Computed values

We ran r²SCAN+U on monoclinic HfVO$_{4}$ (space group P2/c) and found that its electron effective mass is 5.60 electron masses. We ran r²SCAN+rVV10 on BaYS2 (space group R-3m) (remark: metallic, and in good metals electrons carry most of the heat) and found that its bulk over shear modulus is 1.65, its longitudinal sound speed is 5.21 km/s, its transverse sound speed is 3.01 km/s, its mean sound speed is 3.34 km/s, its Debye temperature is 338 K and its minimum lattice thermal conductivity is 0.72 W/(m K).